TbRe2 in #194 / r2SCAN meta-GGA / absorption cross section per particle volume (C_abs/V) for a small sphere immersed in water, 400 to 700 nm 12 μm²/μm³ / absorption cross section per particle volume (C_abs/V) for a small sphere immersed in water, 700 to 1350 nm 3.3 μm²/μm³
Ca6Ag5Si in #65 / r2SCAN meta-GGA / absorption cross section per particle volume (C_abs/V) for a small sphere immersed in water, 400 to 700 nm 42 μm²/μm³ / absorption cross section per particle volume (C_abs/V) for a small sphere immersed in water, 700 to 1350 nm 5.1 μm²/μm³
Fe2Co2Ni2GaAl in P-4m2 / r2SCAN meta-GGA / absorption cross section per particle volume (C_abs/V) for a small sphere immersed in water, 400 to 700 nm 14 μm²/μm³ / absorption cross section per particle volume (C_abs/V) for a small sphere immersed in water, 700 to 1350 nm 7.8 μm²/μm³
La12GaSi5 in #71 / r2SCAN meta-GGA / absorption cross section per particle volume (C_abs/V) for a small sphere immersed in water, 400 to 700 nm 17 μm²/μm³ / absorption cross section per particle volume (C_abs/V) for a small sphere immersed in water, 700 to 1350 nm 4.6 μm²/μm³
MgPd5Ag4 in #123 / r2SCAN meta-GGA / absorption cross section per particle volume (C_abs/V) for a small sphere immersed in water, 400 to 700 nm 22 μm²/μm³ / absorption cross section per particle volume (C_abs/V) for a small sphere immersed in water, 700 to 1350 nm 5.6 μm²/μm³
Y2Pd4ZnAl3 in #115 / r2SCAN meta-GGA / absorption cross section per particle volume (C_abs/V) for a small sphere immersed in water, 400 to 700 nm 37 μm²/μm³ / absorption cross section per particle volume (C_abs/V) for a small sphere immersed in water, 700 to 1350 nm 3.7 μm²/μm³
Y5AlS4 in #87 / r2SCAN meta-GGA / absorption cross section per particle volume (C_abs/V) for a small sphere immersed in water, 400 to 700 nm 26 μm²/μm³ / absorption cross section per particle volume (C_abs/V) for a small sphere immersed in water, 700 to 1350 nm 10 μm²/μm³
Fe3Ni in #225 / r2SCAN meta-GGA / absorption cross section per particle volume (C_abs/V) for a small sphere immersed in water, 400 to 700 nm 16 μm²/μm³ / absorption cross section per particle volume (C_abs/V) for a small sphere immersed in water, 700 to 1350 nm 4.2 μm²/μm³
MoPt in Pmma / r2SCAN meta-GGA / absorption cross section per particle volume (C_abs/V) for a small sphere immersed in water, 400 to 700 nm 7.7 μm²/μm³ / absorption cross section per particle volume (C_abs/V) for a small sphere immersed in water, 700 to 1350 nm 3.4 μm²/μm³
SrInGe in #194 / r2SCAN meta-GGA / absorption cross section per particle volume (C_abs/V) for a small sphere immersed in water, 400 to 700 nm 15 μm²/μm³ / absorption cross section per particle volume (C_abs/V) for a small sphere immersed in water, 700 to 1350 nm 4.0 μm²/μm³
Ba6Pt2S in #148 / r2SCAN meta-GGA / absorption cross section per particle volume (C_abs/V) for a small sphere immersed in water, 400 to 700 nm 26 μm²/μm³ / absorption cross section per particle volume (C_abs/V) for a small sphere immersed in water, 700 to 1350 nm 15 μm²/μm³
LaFeGeN in #129 / r2SCAN meta-GGA / absorption cross section per particle volume (C_abs/V) for a small sphere immersed in water, 400 to 700 nm 14 μm²/μm³ / absorption cross section per particle volume (C_abs/V) for a small sphere immersed in water, 700 to 1350 nm 8.1 μm²/μm³
Pd8Se in #189 / r2SCAN meta-GGA / absorption cross section per particle volume (C_abs/V) for a small sphere immersed in water, 400 to 700 nm 16 μm²/μm³ / absorption cross section per particle volume (C_abs/V) for a small sphere immersed in water, 700 to 1350 nm 2.9 μm²/μm³
HfCoPt2 in I4/mmm / r2SCAN meta-GGA / absorption cross section per particle volume (C_abs/V) for a small sphere immersed in water, 400 to 700 nm 9.4 μm²/μm³ / absorption cross section per particle volume (C_abs/V) for a small sphere immersed in water, 700 to 1350 nm 4.4 μm²/μm³
Mg3Ga2Sn in #123 / r2SCAN meta-GGA / absorption cross section per particle volume (C_abs/V) for a small sphere immersed in water, 400 to 700 nm 10 μm²/μm³ / absorption cross section per particle volume (C_abs/V) for a small sphere immersed in water, 700 to 1350 nm 1.7 μm²/μm³
La2PTe in #160 / r²SCAN+rVV10 / absorption cross section per particle volume (C_abs/V) for a small sphere immersed in water, 400 to 700 nm 6.8 μm²/μm³ / absorption cross section per particle volume (C_abs/V) for a small sphere immersed in water, 700 to 1350 nm 8.6 μm²/μm³
Rh7In in #225 / r2SCAN meta-GGA / absorption cross section per particle volume (C_abs/V) for a small sphere immersed in water, 400 to 700 nm 11 μm²/μm³ / absorption cross section per particle volume (C_abs/V) for a small sphere immersed in water, 700 to 1350 nm 1.8 μm²/μm³
YRu4B4 in I41/acd / r2SCAN meta-GGA / absorption cross section per particle volume (C_abs/V) for a small sphere immersed in water, 400 to 700 nm 12 μm²/μm³ / absorption cross section per particle volume (C_abs/V) for a small sphere immersed in water, 700 to 1350 nm 3.4 μm²/μm³
PdAuZnGa in #216 / r2SCAN meta-GGA / absorption cross section per particle volume (C_abs/V) for a small sphere immersed in water, 400 to 700 nm 28 μm²/μm³ / absorption cross section per particle volume (C_abs/V) for a small sphere immersed in water, 700 to 1350 nm 1.3 μm²/μm³
TiCo2Pt in #123 / r2SCAN meta-GGA / absorption cross section per particle volume (C_abs/V) for a small sphere immersed in water, 400 to 700 nm 7.4 μm²/μm³ / absorption cross section per particle volume (C_abs/V) for a small sphere immersed in water, 700 to 1350 nm 1.9 μm²/μm³
MgPtIn4 in #140 / r2SCAN meta-GGA / absorption cross section per particle volume (C_abs/V) for a small sphere immersed in water, 400 to 700 nm 10 μm²/μm³ / absorption cross section per particle volume (C_abs/V) for a small sphere immersed in water, 700 to 1350 nm 4.3 μm²/μm³
Ba2Pt6GaP in #166 / r2SCAN meta-GGA / absorption cross section per particle volume (C_abs/V) for a small sphere immersed in water, 400 to 700 nm 15 μm²/μm³ / absorption cross section per particle volume (C_abs/V) for a small sphere immersed in water, 700 to 1350 nm 5.6 μm²/μm³
Mg4Cu3 in #191 / r2SCAN meta-GGA / absorption cross section per particle volume (C_abs/V) for a small sphere immersed in water, 400 to 700 nm 13 μm²/μm³ / absorption cross section per particle volume (C_abs/V) for a small sphere immersed in water, 700 to 1350 nm 1.7 μm²/μm³
NiPd3Sb2 in #72 / r2SCAN meta-GGA / absorption cross section per particle volume (C_abs/V) for a small sphere immersed in water, 400 to 700 nm 22 μm²/μm³ / absorption cross section per particle volume (C_abs/V) for a small sphere immersed in water, 700 to 1350 nm 5.2 μm²/μm³